{"compound": "sapphire (Al2O3)", "system": "manganese-for-aluminum substitution, in its lowest form at each charge", "method": "HSE06", "remark": "not checked against measurements", "relaxation volume ΔV_rel of the 0 charge state [Å³]": 4.0}
{"compound": "monoclinic ZrO2", "space_group": "P21/c", "system": "interstitial K, in the lowest form on its migration path", "method": "PBEsol", "remark": "a rival form or path lies close; not checked against measurements", "relaxation volume (charge state +1, electron reservoir at the VBM) [Å³]": 15.4, "V_rel (q = +1, EF = CBM) [Å³]": 16.3}
{"compound": "ferroelectric orthorhombic HfO2", "system": "nickel interstitial, in the lowest form on its migration path", "method": "r²SCAN", "remark": "not checked against measurements", "relaxation volume (charge state +2, electron reservoir at the VBM) [Å³]": 14.1, "V_rel (q = +2, EF = CBM) [Å³]": 17.7}
{"compound": "osbornite (TiN)", "system": "tantalum-for-titanium substitution", "method": "RPBE", "remark": "not checked against measurements", "defect relaxation volume [Å³]": 2.8, "strain derivative of the formation energy under tensile biaxial strain in the (001) plane [meV/%]": -71, "dE_f/dε (uniaxial stress ∥ [100], tensile ε > 0) [meV/%]": -29}
{"compound": "3C-SiC", "space_group": "F-43m", "system": "vacancy of C, in its lowest form at each charge", "method": "HSE06", "remark": "not checked against measurements", "relaxation volume (charge state +2, electron reservoir at the VBM) [Å³]": -0.5, "V_rel (q = +2, EF = CBM) [Å³]": -1.3, "dE_f/dε_∥ ((001) biaxial strain, tension positive, charge state +2, EF = E_VBM) [meV/%]": 10, "strain sensitivity of the charged-state formation energy at the VBM, q = +2, uniaxial tensile stress along [110], signed per unit tensile strain [meV/%]": 5}
{"compound": "OsAl", "space_group": "#221", "system": "V_Al–Cl complex, Cl next to 4 Al and 3 Os, one Os atom moved from its own site to a site of Al", "method": "r²SCAN", "remark": "rough, from a coarse k-mesh", "defect relaxation volume [Å³]": 8.3}
{"compound": "beta-Si3N4", "system": "mercury-for-silicon substitution, in its lowest form at each charge", "method": "DD-r²SCAN", "remark": "not checked against measurements", "relaxation volume (charge state -1, electron reservoir at the VBM) [Å³]": 15.2, "V_rel (q = -1, EF = CBM) [Å³]": 13.0}
{"compound": "TiSi2", "space_group": "#70", "system": "iridium-for-silicon substitution, with a the shortest axis and c the longest", "method": "r²SCAN", "ΔV_rel, 192-site supercell [Å³]": 4.1, "shortest defect–Si distance [Å]": 2.52, "off-center displacement of the Ir defect atom [Å]": 0.06, "Bader net charge of the iridium atom forming the defect [e]": -1.50}